{"formula": "(0001)-oriented β-Si3N4 with 6.0 NH2 and 6.0 NH surface species per nm²", "case": "band of the antisymmetric deformation of CH3 bonded to Si (4 modes per cell) at the reacting site after the step N-H* + SiMe2(NMe2)2 → N-SiMe2(NMe2)* + HNMe2, in-plane cell area of 1.5 nm²", "xc": "rev-vdW-DF2", "remark": "not checked against measurements; the product may have lower forms", "infrared intensity (per cell, field normal to the surface) [km/mol]": 2.5}
{"formula": "α-cristobalite SiO2(101) with a single-silanol density of 4.9 nm⁻²", "case": "band of the O-C stretch of CH3 bonded to O (mixed with the skeletal bend at Hf bonded to five O; the 3rd highest in wavenumber of 3 such; one mode per cell) at the reacting site after the step O-H* + Hf(OMe)4 → O-Hf(OMe)3* + MeOH, in-plane cell area of 1.6 nm²", "xc": "rev-vdW-DF2", "remark": "not checked against measurements; the product may have lower forms", "infrared intensity (per cell, field normal to the surface) [km/mol]": 5.4}